When Li2TiTeO6 (P2/c, no. 13) is calculated with r2SCAN, the calculated Kane energy of the transition across the least direct gap is 0.00 eV.

We ran r2SCAN on GeNb2O6 (C2/c, no. 15) and found that its calculated Kane energy of the transition across the least direct gap is 0.51 eV.

We ran r2SCAN on MgTa2O6 (Pbcn, no. 60) (gap: HSE06, wavelength: 800, thickness: 500) and found that its calculated Kane energy of the transition across the least direct gap is 0.02 eV.

We ran r2SCAN on Cu2BeGeS4 (I-4) (gap: HSE06, wavelength: 589, thickness: 500) and found that its calculated Kane energy of the transition across the least direct gap is 1.16 eV.

When PtCrSbO6 (P4_2nm, no. 102) is calculated with r2SCAN+U, the calculated Kane energy of the transition across the least direct gap is 0.00 eV, the calculated height of the onset of absorption above the band gap is 0.56 eV, the birefringence at 589 nm is 0.237 and the refractive index at 589 nm is 2.68.

When double perovskite Ba2MnMoO6 is calculated with r2SCAN+U, the calculated Kane energy of the transition across the least direct gap is 0.00 eV, the calculated height of the onset of absorption above the band gap is 0.30 eV, the birefringence at 589 nm is 0.074 and the refractive index at 589 nm is 2.50.

We ran r2SCAN on Te2Se (P6_3mc, no. 186) and found that its calculated Kane energy of the transition across the least direct gap is 1.90 eV.

When InAlO3 (P6_3/mmc, no. 194) is calculated with r2SCAN+rVV10, the calculated Kane energy of the transition across the least direct gap is 3.08 eV.

We ran r2SCAN+rVV10 on ordered CaHg0.5Cd0.5S2 (I-42m, no. 121) and found that its calculated Kane energy of the transition across the least direct gap is 5.95 eV.

We ran r2SCAN+U on double perovskite La2MgMnO6 (gap: HSE06, wavelength: 193, thickness: 500) and found that its calculated Kane energy of the transition across the least direct gap is 0.00 eV.

When CaSn4Te5 (I4/mmm, no. 139) is calculated with r2SCAN+rVV10, the calculated Kane energy of the transition across the least direct gap is 1.93 eV.

We ran r2SCAN on Ga8GeO14 (Pmc21) and found that its calculated Kane energy of the transition across the least direct gap is 0.05 eV.

We ran r2SCAN on Sr(IO3)2·H2O (P21/c) (gap: HSE06, wavelength: 589, thickness: 500) and found that its calculated Kane energy of the transition across the least direct gap is 0.26 eV.

When double perovskite Ba2NiMoO6 (Fm-3m, no. 225) is calculated with r2SCAN+U, the calculated Kane energy of the transition across the least direct gap is 0.00 eV, the calculated height of the onset of absorption above the band gap is 0.19 eV, the birefringence at 589 nm is 0.001 and the refractive index at 589 nm is 2.59.

We ran r2SCAN+U on stoiberite (Cu5V2O10) and found that its calculated Kane energy of the transition across the least direct gap is 0.02 eV, its calculated height of the onset of absorption above the band gap is 0.28 eV, its birefringence at 589 nm is 0.422 and its refractive index at 589 nm is 2.49.

We ran r2SCAN on La3YO6 (R-3, no. 148) and found that its calculated Kane energy of the transition across the least direct gap is 0.04 eV.

When Dy6NpO12 (R-3, no. 148) is calculated with r2SCAN (remark: 4f levels left out), the calculated Kane energy of the transition across the least direct gap is 0.00 eV.

We ran r2SCAN on InO(OH) (Pmn2_1, no. 31) and found that its calculated Kane energy of the transition across the least direct gap is 1.19 eV.

When Ba2Cu3O5 (Cmmm, no. 65) is calculated with r2SCAN+U, the calculated Kane energy of the transition across the least direct gap is 0.20 eV, the calculated height of the onset of absorption above the band gap is 0.35 eV, the birefringence at 589 nm is 0.982 and the refractive index at 589 nm is 2.26.

We ran r2SCAN+U on Sr3Mo2O7 (C2/c, no. 15) and found that its calculated Kane energy of the transition across the least direct gap is 0.00 eV, its calculated height of the onset of absorption above the band gap is 0.38 eV, its birefringence at 589 nm is 2.386 and its refractive index at 589 nm is 1.80.

We ran r2SCAN on PdPS (Pbcn, no. 60) (gap: HSE06, wavelength: 1550, thickness: 500) and found that its calculated Kane energy of the transition across the least direct gap is 0.09 eV.

We ran r2SCAN on zinc-blende CdSe (gap: G0W0, wavelength: 589, thickness: 50) and found that its calculated Kane energy of the transition across the least direct gap is 10.20 eV.

We ran r2SCAN+rVV10 on ordered Cd0.5Zn0.5GeP2 (I-4, no. 82) (gap: G0W0, wavelength: 589, thickness: 500) and found that its calculated Kane energy of the transition across the least direct gap is 3.44 eV.

When Ruddlesden-Popper Ba2SnO4 (gap: HSE06, wavelength: 589, thickness: 500) is calculated with r2SCAN, the calculated Kane energy of the transition across the least direct gap is 2.33 eV.